Computed values

crystal & symmetry & system & theory & result \\
\hline
Al8Cu3Ag2 & Cmmm, no. 65 & - & hybrid DFT (HSE06) & density of states within about 0.4 eV of the Fermi level 0.205 states/eV per atom \\
PtHfSi & Pnma, no. 62 & substitutional antimony impurity at the silicon site, site fraction 1/8 & DFT (r2SCAN) & computed gap between filled and empty levels 0.000 eV \\
Bi3ScO6 & P21/c, no. 14 & - & hybrid DFT (HSE06) & lattice constant a 5.666 Å; lattice constant b 6.200 Å; lattice constant c 9.983 Å; density 8.752 g/cm³; mean distance to the nearest neighbour 2.163 Å; β of the conventional cell 123.8 ° \\
Hg3AgAu3Mg2 & Cm, no. 8 & - & MACE-MPA-0 (machine-learned potential) & volume 20 Å³ per atom \\
NiRhSi3Ge & Pm, no. 6 & - & MACE-MPA-0 (machine-learned potential) & transverse speed of sound in a polycrystal 2.200 km/s; elastic Debye temperature 300.6 K \\
EuPd3 & - & (111) film, about 7 Å thick & HSE03 & density of states within about 0.2 eV of the Fermi level 0.537 states/eV per atom; spin polarisation near the Fermi level 17.68 %; largest spin moment on one atom 6.920 μB \\
GaFe6Ge & Fm-3m, no. 225 & - & r2SCAN-L & density of states within about 0.4 eV of the Fermi level 0.527 states/eV per atom; spin polarisation near the Fermi level -32.65 %; largest spin moment on one atom 2.379 μB; energy of mixing from Fe3Ge and Fe3Ga in the Pm-3m structure -7.346 meV/atom \\
Y5HfN6 & C2/m & neutral Y vacancy (site 2 of 3), 36-atom cell & DFT (r2SCAN) & density of states within about 0.4 eV of the Fermi level 0.027 states/eV per atom \\